First-principles data

We ran HSE on Al on Hf's site next to interstitial Li in monoclinic HfO2 (P21/c) and found that its association energy (positive if bound) for Fermi energy at mid-gap is 1.16 eV and its association energy (positive if bound) for neutral pair from neutral constituents is 5.75 eV.
When the (Se_As–V_As) defect complex in zinc blende gallium(III) arsenide (F-43m, #216) is calculated with r²SCAN (remark: the host may rearrange around Se_As–v_As(0); Se_As–v_As can rearrange into a lower defect; v_As can rearrange into a lower defect), the association energy (positive if bound) for (Se_As-V_As)^× formed from Se_As^• + V_As′ is 0.53 eV.
We ran HSE on the (Al_B–Al_B) defect complex in h-boron nitride (remark: Al_B–Al_B(0) has rearranged away from the named sites) and found that its association energy (positive if bound) for Fermi energy at mid-gap is 0.44 eV and its association energy (positive if bound) for neutral pair from neutral constituents is 0.44 eV.
When N on Si's site next to Sb on Si's site in diamond cubic Si (Fd-3m) is calculated with HSE, the association energy (positive if bound) for (N_Si-Sb_Si)^× formed from N_Si′ + Sb_Si^• is 1.45 eV.